Q: What does ωB97X-D3(BJ) give for gaseous S2Cl2⁻ (doublet, anion of: disulfur dichloride)?
A: The minimum Hirshfeld charge on a single Cl atom is -0.62 e, the maximum Hirshfeld partial charge among the Cl atoms is -0.23 e, the minimum Hirshfeld charge on a single S atom is -0.12 e, the maximum Hirshfeld partial charge among the S atoms is -0.03 e, the minimum stockholder (Hirshfeld) spin population at an individual Cl atom is 0.01 and the highest Cl Hirshfeld spin population is 0.26.

Task: estimate the ωB97X-D3(BJ) result for gaseous Si3Cl8⁻ (doublet, anion of: octachlorotrisilane).
Answer: minimum Hirshfeld charge on a single Cl atom -0.19 e, maximum Hirshfeld partial charge among the Cl atoms -0.17 e, minimum Hirshfeld charge on a single Si atom 0.02 e, maximum Hirshfeld partial charge among the Si atoms 0.17 e, minimum stockholder (Hirshfeld) spin population at an individual Cl atom 0.01 and highest Cl Hirshfeld spin population 0.07